the second transition state for Ti–O bond cleavage by aqueous F⁻ in the TiO2 cluster model Ti(OH)3-OTi(OH)3 (4 further explicit waters, etchant at 1 mol/L, a path on which the metal first binds the new group; at this point: Ti-O breaks) was studied in ωB97M-V/SMD//B3LYP-D4, where its Wiberg bond index of the Ti–O bond to the leaving group equals 0.08, its intrinsic atomic orbital (IAO) charge on the Ti center equals 1.41 e and its partial charge on the leaving oxygen from intrinsic atomic orbital analysis equals -0.72 e.
Within ωB97M-V/SMD//B3LYP-D4, the first intermediate in the aqueous cleavage of the Ti-O bond of Ti(OH)F2-OTi(OH)3 (a cluster model of TiO2) by HF with H3O⁺ (3 further explicit waters, etchant at 1 mol/L, its parts already together, a path on which the metal first binds the new group; at this point: with the bond whole and a new group other than water on the metal) is found to have a Wiberg bond index of the Ti–O bond to the leaving group of 0.78, an intrinsic atomic orbital (IAO) charge on the Ti center of 1.61 e and a partial charge on the leaving oxygen from intrinsic atomic orbital analysis of -0.68 e.
transition state 2 in the aqueous-phase scission of the Ti-O bond of Ti(OH)F2-OTi(OH)3, a cluster model of TiO2, by intact-O-O H2O2 (3 further explicit waters, etchant at 1 mol/L, a path on which the metal first binds the new group; at this point: H transfer) was studied in ωB97M-V/SMD//B3LYP-D4, where its Wiberg bond index of the Ti–O bond to the leaving group equals 1.11, its intrinsic atomic orbital (IAO) charge on the Ti center equals 1.54 e and its partial charge on the leaving oxygen from intrinsic atomic orbital analysis equals -0.68 e.